First-principles data

BEEF-vdW gives Bi2InO8Tl (space group C2/m) a formation energy of -0.8 eV per atom.

SevenNet-l3i5 (machine-learned potential) predicts that CuGeSiTi (space group P4/nmm) has a formation energy of -0.4 eV per atom.

DFT (PBEsol) predicts that wurtzite AsB (space group P63mc) (-4.5% uniaxial strain parallel to [0001]) has an energy relative to the unstrained cell of 35.15 meV/atom and a uniaxial stress, positive in tension of -18.89 GPa.

r2SCAN+D3(BJ)-ATM gives Ga2InN4Y (space group I-4) a formation energy of -0.7 eV per atom.

DSH predicts that chalcopyrite BeN2Si (space group I-42d) (at 5 GPa) has a calculated smallest direct gap of 5.722 eV.

r2SCAN+rVV10 predicts that AsSb3Se4Te2 (space group Pm) has a formation energy of -0.1 eV per atom.

r2SCAN+D3(BJ) gives F6LiV (space group C2/m) (+2.4% uniaxial strain parallel to [001]) an energy relative to the unstrained cell of 0.694 meV/atom and a uniaxial stress, positive in tension of 0.740 GPa.

MACE-MPA-0 (machine-learned potential) gives BiIn2S6Sb (space group Pmn21) (+0.75% (100) biaxial strain) an energy relative to the unstrained cell of 0.354 meV/atom and a mean in-plane stress, positive in tension of 0.285 GPa.

r2SCAN meta-GGA gives ordered Ga0.4Al0.6N (space group I4/mmm) (at 8 GPa) (remark: doubtful: the result may have an error that comes from the set-up or the analysis) a lowest optical phonon at the zone centre (negative if imaginary) of 152.0 cm⁻¹.

MACE-MPA-0 (machine-learned potential) predicts that ordered Mg0.2Cd0.2Zn0.6S (space group R3m) (+2% uniaxial strain parallel to [1-100]) has an energy relative to the unstrained cell of 1.841 meV/atom and a uniaxial stress, positive in tension of 1.356 GPa.

DFT (PBEsol) predicts that O6Sc2SnZn (space group R3) has a volume of 12 Å³ per atom.

DFT (PBEsol) predicts that Al3Ga2InP6 (space group P3m1) has a calculated smallest direct gap of 1.085 eV.

r2SCAN+D3(BJ) predicts that AlAsSiSe (space group P3m1) (+2% uniaxial strain along [11-20], other dimensions held) has a lowest optical phonon at the zone centre (negative if imaginary) of 69.53 cm⁻¹.

rev-vdW-DF2 predicts that CoS (space group F-43m) has a formation energy of -0.4 eV per atom. In experiments on CoS (P63/mmc), the formation enthalpy is -82.8 kJ/mol.

optB88-vdW gives ordered Si0.5Ge0.25Sn0.25 (space group Fmm2) (+1% uniaxial strain parallel to [001]) an energy relative to the unstrained cell of 0.653 meV/atom and a uniaxial stress, positive in tension of 0.812 GPa.

DFT-LDA predicts that rock-salt CdO has a density of states within about 0.4 eV of the Fermi level of 0.324 states/eV per atom and a highest zone-centre vibration of the computed cell of 432.6 cm⁻¹.

PET-OMat-S (machine-learned potential) gives CN5V6 (space group P-3m1) a lowest optical phonon at the zone centre (negative if imaginary) of 105.0 cm⁻¹.

HSEsol predicts that B2NRh2Sr (space group I4/mmm) (at 5 GPa) has a lowest optical phonon at the zone centre (negative if imaginary) of 135.0 cm⁻¹.

r2SCAN-L predicts that SbTeY2 (space group R-3m) has a volume of 29 Å³ per atom.

DFT (PBEsol) predicts that MoNbW2 (space group F-43m) has a calculated band gap of 0.0 eV.

PET-OMAD-S (machine-learned potential) gives Mo5TaZr2 (space group I4/mmm) (remark: without LO-TO splitting) a highest zone-center phonon frequency of 232 cm⁻¹.

DFT (PBEsol) predicts that Au4CaSb2 (space group R-3m) has a lowest optical phonon at the zone centre (negative if imaginary) of -33.05 cm⁻¹.

HSE06 hybrid DFT gives AlAs (-0.75% (110) biaxial strain) a calculated smallest direct gap of 2.928 eV. As measured, unstrained AlAs (F-43m) has a smallest direct gap of 3.1 eV.

PET-OMAD-S (machine-learned potential) predicts that AsC2InMo4 (space group P-6m2) has a lowest optical phonon at the zone centre (negative if imaginary) of 69.37 cm⁻¹.

r2SCAN+D3(BJ) gives S5Sn3Te (space group Cm) (keeping the W3S5Te lattice) a lowest optical phonon at the zone centre (negative if imaginary) of -72.45 cm⁻¹.

HISS predicts that Ba2Ni2Pt (space group P-3m1) has a calculated band gap of 0.0 eV.

MACE-MPA-0 (machine-learned potential) predicts that AuNiPdSn2 (space group P3m1) has a volume of 19 Å³ per atom.

evGW0@r2SCAN gives SiC (space group P-6m2) a calculated band gap of 2.7 eV. In experiments on SiC (6H, P63mc), the band gap is 3.05 eV (approximate).

r2SCAN meta-GGA predicts that Ba2O5RbTa (space group Immm) (+0.8% (010) biaxial strain) has a volume of 18 Å³ per atom.

DFT (PBEsol) predicts that AlC2MgMo4 (space group P-6m2) has a bulk modulus of 172 GPa.

r2SCAN meta-GGA predicts that AgCuHgS4Si (space group I-4) has a lowest optical phonon at the zone centre (negative if imaginary) of 32.36 cm⁻¹, a mean lattice thermal conductivity at 300 K of 0.922 W/(m K), a lattice thermal conductivity across the c axis at 300 K of 1.061 W/(m K) and a mean lattice thermal conductivity at 300 K with a single isotope of each element of 0.923 W/(m K).

HSE06 hybrid DFT predicts that Mo6Ta2Zr (space group P-31m) has a density of states within about 0.2 eV of the Fermi level of 0.526 states/eV per atom.